Calculated properties

| compound | symmetry | system | theory | N(E) within ~0.2 eV of E<sub>F</sub> [states/eV per atom] |
|---|---|---|---|---|
| tetragonal NiCoMoSi<sub>6</sub> | I4mm, No. 107 | (1 0 0) slab, 3.6 Å film | DFT (PBE) | 0.608 |